| formula | system | method | remark | result |
|---|---|---|---|---|
| the reaction NH3* → NH2* + H* on N/Ti-terminated TiN(100) | - | harmonic transition-state theory on r2SCAN+rVV10//rev-vdW-DF2 | the same calculation in rev-vdW-DF2 missed its lab check on barriers | log10 of the forward rate constant in s⁻¹ (200 °C) 2.7; log10 of the forward rate constant in s⁻¹ (300 °C) 4.3; log10 of the forward rate constant in s⁻¹ (400 °C) 5.4; log10 of the backward rate constant in s⁻¹ (300 °C, per site at unit coverages) 7.7; log10 of the reaction probability per collision from the gas (300 °C) -3.4 |
| H-transfer step from adsorbed CH3C(O)NCH to the Co(0001) surface, CH3C(O)NCH* → CH3C(O)NC* + H* | - | harmonic transition-state theory on r2SCAN+rVV10//rev-vdW-DF2 | the same calculation in rev-vdW-DF2 missed its lab check on barriers | log10 of the forward rate constant in s⁻¹ (200 °C) 8.2; log10 of the forward rate constant in s⁻¹ (300 °C) 9.2; log10 of the forward rate constant in s⁻¹ (400 °C) 9.8; log10 of the backward rate constant in s⁻¹ (300 °C, per site at unit coverages) 6.6 |
| the reaction PH3* → PH2* + H* on Si-terminated CoSi2(111) | - | harmonic transition-state theory on optB88-vdW//rev-vdW-DF2 | the same calculation in rev-vdW-DF2 missed its lab check on barriers | log10 of the forward rate constant in s⁻¹ (200 °C) 4.1; log10 of the forward rate constant in s⁻¹ (300 °C) 5.6; log10 of the forward rate constant in s⁻¹ (400 °C) 6.8; log10 of the backward rate constant in s⁻¹ (300 °C, per site at unit coverages) 4.1; log10 of the reaction probability per collision from the gas (300 °C) -1.5 |
| elementary step CHCHCHCHCH* + * → CHCHCHCCH* + H* on NbSi2(10-12) with Si termination | - | harmonic transition-state theory on r2SCAN+rVV10//rev-vdW-DF2 | the same calculation in rev-vdW-DF2 missed its lab check on barriers | log10 of the forward rate constant in s⁻¹ (200 °C) 6.5; log10 of the forward rate constant in s⁻¹ (300 °C) 7.6; log10 of the forward rate constant in s⁻¹ (400 °C) 8.5; log10 of the backward rate constant in s⁻¹ (300 °C, per site at unit coverages) 3.0 |
| the reaction C2H2* → 2 CH* on Rh(111) precovered with 4.0 I per nm² | 1.01 nm² cell | harmonic transition-state theory on RPBE//rev-vdW-DF2 | only an estimate, as no saddle converged | log10 of the forward rate constant in s⁻¹ (200 °C) 7.4; log10 of the forward rate constant in s⁻¹ (300 °C) 8.3; log10 of the forward rate constant in s⁻¹ (400 °C) 9.0; log10 of the backward rate constant in s⁻¹ (300 °C, per site at unit coverages) 4.3 |
| H abstraction from SiH2N(C(CH3)(NCH3))(CH3)* by the Si-terminated RhSi(011) surface (MnP-type, b < a < c) to give SiHN(C(CH3)(NCH3))(CH3)* and H* | - | harmonic transition-state theory on optB88-vdW//rev-vdW-DF2 | the same calculation in rev-vdW-DF2 missed its lab check on barriers | log10 of the forward rate constant in s⁻¹ (200 °C) 11.3; log10 of the forward rate constant in s⁻¹ (300 °C) 11.7; log10 of the forward rate constant in s⁻¹ (400 °C) 11.9; log10 of the backward rate constant in s⁻¹ (300 °C, per site at unit coverages) 9.7 |
| SiBr3I* dissociation into SiBr2I* and Br* on the Si-terminated C49-TiSi2(021) surface (a < c < b) | - | harmonic transition-state theory on r2SCAN+rVV10//rev-vdW-DF2 | the same calculation in rev-vdW-DF2 missed its lab check on barriers | log10 of the forward rate constant in s⁻¹ (200 °C) 9.3; log10 of the forward rate constant in s⁻¹ (300 °C) 9.9; log10 of the forward rate constant in s⁻¹ (400 °C) 10.3; log10 of the reaction probability per collision from the gas (300 °C) -3.1 |
| reaction CCHO* + O* → CCO* + OH* on the Ir(211) surface | - | harmonic transition-state theory on RPBE//rev-vdW-DF2 | - | log10 of the forward rate constant in s⁻¹ (200 °C, per site at unit coverages) -0.4; log10 of the forward rate constant in s⁻¹ (300 °C, per site at unit coverages) 2.1; log10 of the forward rate constant in s⁻¹ (400 °C, per site at unit coverages) 3.8; log10 of the backward rate constant in s⁻¹ (300 °C, per site at unit coverages) 0.5 |
| reaction Al(CH3)2(Cp)* → Al(CH3)2* + (Cp)* on Al/Rh-terminated RhAl(110) | - | harmonic transition-state theory on rev-vdW-DF2 | this method missed its lab check on barriers; only an estimate, as no saddle converged | log10 of the forward rate constant in s⁻¹ (200 °C) 10.6; log10 of the forward rate constant in s⁻¹ (300 °C) 11.2; log10 of the forward rate constant in s⁻¹ (400 °C) 11.6; log10 of the backward rate constant in s⁻¹ (300 °C, per site at unit coverages) 10.2; log10 of the reaction probability per collision from the gas (300 °C) 0.0 |
| CH3CNCH(ads) → CH2CNCH(ads) + H(ads) on IrAl(110) with mixed Al/Ir termination | - | harmonic transition-state theory on RPBE//rev-vdW-DF2 | - | log10 of the forward rate constant in s⁻¹ (200 °C) -0.4; log10 of the forward rate constant in s⁻¹ (300 °C) 1.8; log10 of the forward rate constant in s⁻¹ (400 °C) 3.4; log10 of the backward rate constant in s⁻¹ (300 °C, per site at unit coverages) 5.2 |
| reaction CO* → C* + O* on Al/Ni-terminated NiAl(110) precovered with 8.5 CO per nm² | simulation cell of 0.94 nm² in the surface plane | harmonic transition-state theory on RPBE//rev-vdW-DF2 | the barrier may be too high, as the path starts above the reactants' lowest state; the saddle has no imaginary mode on a rigid slab; the surface itself rearranges; the saddle is mainly another motion than the bond's breaking; the reactant is unbound in this method, so this means little | log10 of the forward rate constant in s⁻¹ (200 °C) -9.9; log10 of the forward rate constant in s⁻¹ (300 °C) -6.1; log10 of the forward rate constant in s⁻¹ (400 °C) -3.5 |
| reaction SiH2I2* → SiH2I* + I* on Ru/Si-terminated CsCl-type RuSi(110) | - | harmonic transition-state theory on optB88-vdW//rev-vdW-DF2 | the same calculation in rev-vdW-DF2 missed its lab check on barriers; it probably has a faster way to split; only an estimate, as no saddle converged | log10 of the forward rate constant in s⁻¹ (200 °C) 11.0; log10 of the forward rate constant in s⁻¹ (300 °C) 11.3; log10 of the forward rate constant in s⁻¹ (400 °C) 11.5; log10 of the backward rate constant in s⁻¹ (300 °C, per site at unit coverages) 4.7; log10 of the reaction probability per collision from the gas (300 °C) 0.0 |
| transfer of one Cl atom from adsorbed cyclo[CH(SiCl2)CHCHCHCH] to the surface, giving cyclo[CH(SiCl)CHCHCHCH]*, on the silicon-terminated (10-12) facet of TaSi2 | - | harmonic transition-state theory on optB88-vdW//rev-vdW-DF2 | the same calculation in rev-vdW-DF2 missed its lab check on barriers | log10 of the forward rate constant in s⁻¹ (200 °C) 9.5; log10 of the forward rate constant in s⁻¹ (300 °C) 10.2; log10 of the forward rate constant in s⁻¹ (400 °C) 10.6; log10 of the backward rate constant in s⁻¹ (300 °C, per site at unit coverages) 8.8 |
| CH_ad → C_ad + H_ad on the (10-15) surface of Ru | - | harmonic transition-state theory on r2SCAN+rVV10//rev-vdW-DF2 | the same calculation in rev-vdW-DF2 missed its lab check on barriers | log10 of the forward rate constant in s⁻¹ (200 °C) 5.0; log10 of the forward rate constant in s⁻¹ (300 °C) 6.5; log10 of the forward rate constant in s⁻¹ (400 °C) 7.5; log10 of the backward rate constant in s⁻¹ (300 °C, per site at unit coverages) 4.9 |
| elementary step Al(CH3)Br* → AlBr* + CH3* on Al3Sc(111) with mixed Al/Sc termination | - | harmonic transition-state theory on optB88-vdW//rev-vdW-DF2 | the same calculation in rev-vdW-DF2 missed its lab check on barriers | log10 of the forward rate constant in s⁻¹ (200 °C) -0.4; log10 of the forward rate constant in s⁻¹ (300 °C) 1.8; log10 of the forward rate constant in s⁻¹ (400 °C) 3.3; log10 of the backward rate constant in s⁻¹ (300 °C, per site at unit coverages) 6.1 |
| H-transfer step from adsorbed CH2C(C)O to the Mo(110) surface, CH2C(C)O* → CHC(C)O* + H* | - | harmonic transition-state theory on RPBE//rev-vdW-DF2 | - | log10 of the forward rate constant in s⁻¹ (200 °C) 2.5; log10 of the forward rate constant in s⁻¹ (300 °C) 4.4; log10 of the forward rate constant in s⁻¹ (400 °C) 5.7; log10 of the backward rate constant in s⁻¹ (300 °C, per site at unit coverages) 4.9 |
| reaction Ta(CH3)* → Ta* + CH3* on N-terminated ε-TaN(10-11) | - | harmonic transition-state theory on r2SCAN+rVV10//rev-vdW-DF2 | the same calculation in rev-vdW-DF2 missed its lab check on barriers | log10 of the forward rate constant in s⁻¹ (200 °C) -0.1; log10 of the forward rate constant in s⁻¹ (300 °C) 1.9; log10 of the forward rate constant in s⁻¹ (400 °C) 3.4; log10 of the backward rate constant in s⁻¹ (300 °C, per site at unit coverages) 7.7 |
| the reaction AlH(CH3)2F* → Al(CH3)2F* + H* on Al-terminated Al3Ta(110) | - | harmonic transition-state theory on optB88-vdW//rev-vdW-DF2 | the same calculation in rev-vdW-DF2 missed its lab check on barriers; an earlier saddle may be higher; no saddle was found on the path | log10 of the forward rate constant in s⁻¹ (200 °C) 8.1; log10 of the forward rate constant in s⁻¹ (300 °C) 8.8; log10 of the forward rate constant in s⁻¹ (400 °C) 9.3 |
| reaction SiF3CH3* → CH3* + SiF3* on Si-terminated PtSi(011) (axes b < a < c) | - | harmonic transition-state theory on RPBE//rev-vdW-DF2 | the reactant is unbound in this method, so this means little | log10 of the forward rate constant in s⁻¹ (200 °C) -8.9; log10 of the forward rate constant in s⁻¹ (300 °C) -5.3; log10 of the forward rate constant in s⁻¹ (400 °C) -2.8 |
| breakup of adsorbed SiH3N(C(CH3)(NCH(CH3)2))(CH(CH3)2) into surface-bound iPr-amd and SiH3 fragments on the Ni-terminated δ-Ni2Si(100) slab (bulk axes b < a < c) | iPr-amd: N,N'-diisopropylacetamidinate | harmonic transition-state theory on rev-vdW-DF2 | this method missed its lab check on barriers; it probably has a faster way to split | log10 of the forward rate constant in s⁻¹ (200 °C) 1.8; log10 of the forward rate constant in s⁻¹ (300 °C) 3.7; log10 of the forward rate constant in s⁻¹ (400 °C) 5.0; log10 of the backward rate constant in s⁻¹ (300 °C, per site at unit coverages) -1.5; log10 of the reaction probability per collision from the gas (300 °C) 0.0 |
| the reaction SiCl3N(CH3)2* → N(CH3)2* + SiCl3* on Si-terminated NiSi2(111) | - | harmonic transition-state theory on rev-vdW-DF2 | this method missed its lab check on barriers; only an estimate, as no saddle converged; further bonds break past the saddle | log10 of the forward rate constant in s⁻¹ (200 °C) 4.2; log10 of the forward rate constant in s⁻¹ (300 °C) 5.3; log10 of the forward rate constant in s⁻¹ (400 °C) 6.2; log10 of the backward rate constant in s⁻¹ (300 °C, per site at unit coverages) -1.7; log10 of the reaction probability per collision from the gas (300 °C) -7.2 |
| the reaction AlHCl* → AlCl* + H* on Al-terminated RuAl(100) | - | harmonic transition-state theory on optB88-vdW//rev-vdW-DF2 | the same calculation in rev-vdW-DF2 missed its lab check on barriers | log10 of the forward rate constant in s⁻¹ (200 °C) 4.9; log10 of the forward rate constant in s⁻¹ (300 °C) 6.3; log10 of the forward rate constant in s⁻¹ (400 °C) 7.4; log10 of the backward rate constant in s⁻¹ (300 °C, per site at unit coverages) 10.5 |
| elementary step TiBr2* + * → TiBr* + Br* on Al3Ti(110) with Al termination | - | harmonic transition-state theory on rev-vdW-DF2 | this method missed its lab check on barriers; the program warned about an electronic state | log10 of the forward rate constant in s⁻¹ (200 °C) 4.7; log10 of the forward rate constant in s⁻¹ (300 °C) 6.1; log10 of the forward rate constant in s⁻¹ (400 °C) 7.0; log10 of the backward rate constant in s⁻¹ (300 °C, per site at unit coverages) 11.3 |
| the reaction CH3OH* → CH3* + OH* on W(110) | - | harmonic transition-state theory on optB88-vdW//rev-vdW-DF2 | the same calculation in rev-vdW-DF2 missed its lab check on barriers; a structure isn't fully relaxed | log10 of the forward rate constant in s⁻¹ (200 °C) 4.1; log10 of the forward rate constant in s⁻¹ (300 °C) 5.8; log10 of the forward rate constant in s⁻¹ (400 °C) 7.0; log10 of the backward rate constant in s⁻¹ (300 °C, per site at unit coverages) -9.5; log10 of the reaction probability per collision from the gas (300 °C) -2.7 |
| reaction Ni(dmap)2* + H* → Ni(dmap)* + Hdmap* on Ni/Si-terminated NiSi(111) | Hdmap: 1-dimethylamino-2-propanol, dmap: 1-dimethylamino-2-propoxide | harmonic transition-state theory on RPBE//rev-vdW-DF2 | the saddle is only one stage's, and another may be higher; DFT didn't follow the whole path | log10 of the forward rate constant in s⁻¹ (200 °C, per site at unit coverages) 3.3; log10 of the forward rate constant in s⁻¹ (300 °C, per site at unit coverages) 5.0; log10 of the forward rate constant in s⁻¹ (400 °C, per site at unit coverages) 6.3; log10 of the backward rate constant in s⁻¹ (300 °C, per site at unit coverages) -13.3 |
| surface reaction CH3CHNCH3* → CH3CNCH3* + H* on the Si-terminated IrSi(011) surface (axes b < a < c) | - | harmonic transition-state theory on rev-vdW-DF2 | this method missed its lab check on barriers | log10 of the forward rate constant in s⁻¹ (200 °C) 9.5; log10 of the forward rate constant in s⁻¹ (300 °C) 10.0; log10 of the forward rate constant in s⁻¹ (400 °C) 10.3; log10 of the backward rate constant in s⁻¹ (300 °C, per site at unit coverages) 6.3; log10 of the reaction probability per collision from the gas (300 °C) 0.0 |
| SiHN(C(CH3)(NCH(CH3)2))(CH(CH3)2)* → iPr-amd* + SiH* on Cu(111) | iPr-amd: N,N'-diisopropylacetamidinate | harmonic transition-state theory on optB88-vdW//rev-vdW-DF2 | the same calculation in rev-vdW-DF2 missed its lab check on barriers | log10 of the forward rate constant in s⁻¹ (200 °C) 7.3; log10 of the forward rate constant in s⁻¹ (300 °C) 8.2; log10 of the forward rate constant in s⁻¹ (400 °C) 8.9; log10 of the backward rate constant in s⁻¹ (300 °C, per site at unit coverages) 10.1 |
| the reaction CO2* → CO* + O* on Al/Co-terminated CoAl(110) | - | harmonic transition-state theory on optB88-vdW//rev-vdW-DF2 | the same calculation in rev-vdW-DF2 missed its lab check on barriers | log10 of the forward rate constant in s⁻¹ (200 °C) 11.4; log10 of the forward rate constant in s⁻¹ (300 °C) 11.8; log10 of the forward rate constant in s⁻¹ (400 °C) 12.1; log10 of the backward rate constant in s⁻¹ (300 °C, per site at unit coverages) -2.0; log10 of the reaction probability per collision from the gas (300 °C) 0.0 |
| the reaction SiHCl2* → SiHCl* + Cl* on Si-terminated Mo3Si(110) | - | harmonic transition-state theory on rev-vdW-DF2 | this method missed its lab check on barriers | log10 of the forward rate constant in s⁻¹ (200 °C) 10.6; log10 of the forward rate constant in s⁻¹ (300 °C) 10.9; log10 of the forward rate constant in s⁻¹ (400 °C) 11.2; log10 of the backward rate constant in s⁻¹ (300 °C, per site at unit coverages) 10.5 |
| the reaction SiClF* → SiF* + Cl* on Si-terminated Mo5Si3(110) | - | harmonic transition-state theory on optB88-vdW//rev-vdW-DF2 | the same calculation in rev-vdW-DF2 missed its lab check on barriers | log10 of the forward rate constant in s⁻¹ (200 °C) 3.6; log10 of the forward rate constant in s⁻¹ (300 °C) 5.2; log10 of the forward rate constant in s⁻¹ (400 °C) 6.3; log10 of the backward rate constant in s⁻¹ (300 °C, per site at unit coverages) 3.4 |
| the reaction SiCl3CH3* → SiCl2CH3* + Cl* on Si-terminated HfSi(210) (axes b < c < a) | - | harmonic transition-state theory on RPBE//rev-vdW-DF2 | the reactant is unbound in this method, so this means little | log10 of the forward rate constant in s⁻¹ (200 °C) 7.7; log10 of the forward rate constant in s⁻¹ (300 °C) 8.5; log10 of the forward rate constant in s⁻¹ (400 °C) 9.1 |
| the reaction MoF6* + H* → MoF5* + HF* on Si-terminated tetragonal MoSi2(112) precovered with 7.3 H per nm² | 1.24 nm² cell | harmonic transition-state theory on r2SCAN+rVV10//rev-vdW-DF2 | the same calculation in rev-vdW-DF2 missed its lab check on clean surfaces' barriers; the surface itself rearranges; the layer rearranges into a higher form than its reference, and a lower one may exist; a ligand has nearly left the adsorbed molecule; a lower path, on which other bonds change too, may exist; may be too fast, as any rise to the separated fragments isn't counted | log10 of the forward rate constant in s⁻¹ (200 °C, per site at unit coverages) -12.7; log10 of the forward rate constant in s⁻¹ (300 °C, per site at unit coverages) -8.0; log10 of the forward rate constant in s⁻¹ (400 °C, per site at unit coverages) -4.8 |